Calculated properties

monoclinic B4SbAsP2 (Pm, no. 6) / HSE06 / shortest distance from P to its first shell of neighbours 1.917 Å / longest distance from P to its first shell of neighbours 2.022 Å
monoclinic Sc6AsP2Sb3 (C2/m, no. 12) / r2SCAN / shortest distance from P to its first shell of neighbours 2.694 Å / longest distance from P to its first shell of neighbours 2.700 Å